DFT results

Compound & Space group & Case & Method & Remark & Result \\
\hline
Pu2SOF2 & P-4m2 & - & SevenNet-l3i5 (machine-learned potential) & - & formation energy referenced to the P4/nmm phases of PuOF and PuSF 174.3 meV atom⁻¹ \\
IrAlO$_4$ & Cmmm, #65 & (100) slab, 12.4 Å film & HSE06 & - & D(E) averaged from about 0.2 eV below to about 0.2 eV above E$_F$ 0.225 states/eV per atom \\
YScInAl & F$\bar{4}$3m, #216 & neutral yttrium-site vacancy, 32-atom cell & r2SCAN & - & D(E) averaged from about 0.4 eV below to about 0.4 eV above E$_F$ 0.557 states/eV per atom \\
scandium niobate & C2/m, #12 & - & MACE-MPA-0 (machine-learned potential) & - & volume per atom 14 Å³/atom \\
TiPtSe$_4$ & - & indium-for-titanium substitution in a sheet, 1 in 6 & PBEsol & - & energy of substitution 3.1 eV \\
Sc$_2$Cu$_2$In & P4/mbm, #127 & (101) slab, 12.3 Å film & BEEF-vdW & doubtful: it includes the strain energy of another functional's geometry & γ$_{surf}$ 1.4 J/m2 \\
NiCu$_5$ & P$\bar{3}$m1, #164 & (11$\bar{2}$0) slab, 6.3 Å film & HSE12s & - & calculated energy gap 0.0 eV \\
Rh$_3$NiZn$_4$ & P4/mmm, #123 & - & HISS & - & bulk modulus K 184 GPa \\